At the DFT (PBEsol) level, the (02-21) twin boundary in corundum Al2O3 (remark: from thin grains and few k-points, so it can be tenths of an eV off) shows a topmost occupied level with respect to the bulk VBM of 0.30 eV and a lowest unoccupied level with respect to the bulk conduction band bottom of -0.79 eV.
According to DFT (r2SCAN), the Σ17 (410)[001] symmetric tilt grain boundary in diamond-cubic C (remark: from thin grains and few k-points, so it can be tenths of an eV off) has a topmost occupied level with respect to the bulk VBM of -0.40 eV and a lowest unoccupied level with respect to the bulk conduction band bottom of -0.85 eV.
According to DFT (r2SCAN), the Σ19 (116)[1-10] symmetric tilt grain boundary in rock-salt MgO (remark: from thin grains and few k-points, so it can be tenths of an eV off) has a topmost occupied level with respect to the bulk VBM of 0.77 eV and a lowest unoccupied level with respect to the bulk conduction band bottom of -1.73 eV.
At the DFT (r2SCAN) level, the Σ3 (55-1)//(117) asymmetric [1-10] tilt grain boundary in cubic diamond Ge (remark: from thin grains and few k-points, so it can be tenths of an eV off; the two grains' band edges are offset, which narrows the gap; may depend on the cell's size) shows a topmost occupied level with respect to the bulk VBM of -0.02 eV and a lowest unoccupied level with respect to the bulk conduction band bottom of -0.24 eV.
At the DFT (PBEsol) level, the Σ83 (119)[1-10] symmetric tilt grain boundary in diamond-cubic Si (remark: from thin grains and few k-points, so it can be tenths of an eV off; a lower structure may exist; may depend on the cell's size) shows a topmost occupied level with respect to the bulk VBM of -0.14 eV and a lowest unoccupied level with respect to the bulk conduction band bottom of 0.15 eV.
According to DFT (PBEsol), the (101) twin boundary in the monoclinic phase of ZrO2 (remark: from thin grains and few k-points, so it can be tenths of an eV off; a lower structure may exist) has a topmost occupied level with respect to the bulk VBM of -0.05 eV and a lowest unoccupied level with respect to the bulk conduction band bottom of 0.22 eV.
At the DFT (PBEsol) level, the β-Ga2O3 (311) twin boundary (remark: from thin grains and few k-points, so it can be tenths of an eV off; a lower structure may exist) shows a topmost occupied level with respect to the bulk VBM of 0.08 eV and a lowest unoccupied level with respect to the bulk conduction band bottom of -0.18 eV.